Computed values

Task: estimate the DFT (PBEsol) result for Li3TaSe2Te2 (Cmm2, no. 35) (+1.5% uniaxial strain along [010], other dimensions held).
Answer: lowest zone-center optical phonon frequency (negative if imaginary) 34.87 1/cm, mean electronic dielectric constant ε∞ 3.959 and zero-frequency electronic refractive index (directional average) 1.990

Q: What does r2SCAN+rVV10 give for PbSiO4 (P222_1, no. 17) (remark: doubtful: it relaxed to a cell whose proportions differ from the given one's by over 8%)?
A: The average volume per atom is 16.5 Å³/atom.